Computed values

| Formula | Symmetry | Functional | Result |
|---|---|---|---|
| orthorhombic V2MoMnB4 | Pmm2 | r²SCAN + spin-orbit coupling | anisotropy constant K 0.075 MJ/m³; E_MAE 0.035 meV per magnetic atom |
| tetragonal LaMgCo2Ge2 | P4mm | r²SCAN + spin-orbit coupling | anisotropy constant K -0.069 MJ/m³; E_MAE -0.024 meV per magnetic atom |
| CrCoNi2 | I-4m2 | r²SCAN + spin-orbit coupling | anisotropy constant K 0.31 MJ/m³; E_MAE 0.042 meV per magnetic atom |
| SrFeF6 | P-1 | r²SCAN + spin-orbit coupling | anisotropy constant K 0.83 MJ/m³; E_MAE 0.52 meV per magnetic atom; magnetocrystalline anisotropy field μ₀H_A 4.5 T; hardness parameter κ 2.21; theoretical maximum energy product 43 kJ/m³ |
| orthorhombic MnAg2Zn4 | Cmmm | r²SCAN + spin-orbit coupling | anisotropy constant K 0.0086 MJ/m³; E_MAE 0.0057 meV per magnetic atom; magnetocrystalline anisotropy field μ₀H_A 0.052 T; hardness parameter κ 0.25; theoretical maximum energy product 15 kJ/m³ |
| tetragonal Mn6Ge2N | P-4m2 | r²SCAN + spin-orbit coupling | anisotropy constant K -0.36 MJ/m³; E_MAE -0.046 meV per magnetic atom |
| V2RuIr | Immm | r²SCAN + spin-orbit coupling | anisotropy constant K 0.42 MJ/m³ |
| tetragonal Ni2PtZn | P4/mmm | r²SCAN + spin-orbit coupling | anisotropy constant K -0.72 MJ/m³; E_MAE -0.11 meV per magnetic atom |
| tetragonal MgCoSb | P4/nmm | r²SCAN + spin-orbit coupling | anisotropy constant K -0.28 MJ/m³; E_MAE -0.094 meV per magnetic atom |
| orthorhombic MoCrP | Pnma | r²SCAN + spin-orbit coupling | anisotropy constant K 1.74 MJ/m³; E_MAE 0.42 meV per magnetic atom |
| Zr5Mn4In | P4/mmm | r²SCAN + spin-orbit coupling | anisotropy constant K 0.083 MJ/m³; E_MAE 0.025 meV per magnetic atom |
| tetragonal FePdSi | P4/nmm | r²SCAN + spin-orbit coupling | anisotropy constant K 1.06 MJ/m³; E_MAE 0.26 meV per magnetic atom; magnetocrystalline anisotropy field μ₀H_A 4.6 T; hardness parameter κ 2.00; theoretical maximum energy product 66 kJ/m³ |